tetragonal VMo$_2$O$_6$ (P4$_2$/mnm); r²SCAN; net spin moment 0.0 μB/atom
orthorhombic Sr$_2$Ti$_2$O$_5$ (Imma); r²SCAN; net spin moment 0.1 μB/atom
monoclinic C$_{10}$H$_{14}$Cl$_4$CoN$_4$ (C2/c); r²SCAN+rVV10; net spin moment 0.1 μB/atom
NiIrF6 (P-31c); r²SCAN; net spin moment 0.4 μB/atom
Li8NbO6 (P-1); r²SCAN; net spin moment 0.0 μB/atom
tetragonal MnAu$_4$ (I4/m); r²SCAN; net spin moment 0.9 μB/atom; vs measured: saturation moment per atom 0.83 μB (Ni4Mo type, 0 K, ordered state)
BiCoO(AsO4) (P-1); r²SCAN+U; net spin moment 0.0 μB/atom
Cu2RuCl6 (R-3); r²SCAN+rVV10; net spin moment 0.2 μB/atom